ordered Zr0.25Ti1.75N (space group Amm2, no. 38), (010) facet, film thickness 7.0 Å / DFT-r2SCAN / γ_surf 2.4 J m-2
Cr3TaCN3 (space group P3m1, no. 156), (11-20) facet, film thickness 5.5 Å / DFT-PBE (remark: doubtful: it includes the strain energy of another functional's geometry) / γ_surf 2.3 J m-2
zinc-blende cadmium(II) selenide (space group F-43m, no. 216), (110) facet, film thickness 10.8 Å / SevenNet-0 (machine-learned potential) / γ_surf 0.3 J m-2
Li4Ag2InBi (space group R3m), (11-20) surface, 4.6 Å film / RPBE (remark: doubtful: it includes the strain energy of another functional's geometry) / γ_surf 0.6 J m-2